* Mg₄CdO₅ (space group #87): PET-MAD-S 1.6 (machine-learned potential) mean atomic volume 10.1 Å³/atom